{"formula": "Mo-Co-Al compound Mo2Co3Al", "sg": "P63/mmc", "xc": "PET-OMat-S (machine-learned potential)", "lowest Γ-point phonon frequency excluding acoustic modes (imaginary reported as negative) [cm⁻¹]": 67.09}
{"formula": "indium gallium aluminum phosphide InGa2Al2P5", "sg": "I-4m2", "case": "-3% biaxial strain in the (001) plane", "xc": "GFN1-xTB (tight binding)", "average volume per atom [Å³/atom]": 22}